When KrF3 (P21/c) is calculated with rVV10 (remark: doubtful), the electron effective mass m* is 2.95 m0.
When LaCrS3 (No. 148) is calculated with r2SCAN meta-GGA (remark: doubtful), the electron effective mass m* is 0.63 m0.